Computed values

Q: What does PBE0-D3(BJ) give for gaseous TiCp2H2?
A: The dipole moment is 1.85 D, the HOMO level is -6.95 eV, the calculated E_gap (HOMO-LUMO) is 5.24 eV, the zero-point vibrational correction is 480.0 kJ mol⁻¹, the S°(298 K) is 418 J/(mol K) and the harmonic wavenumber of the strongest infrared band is 1666 cm^-1.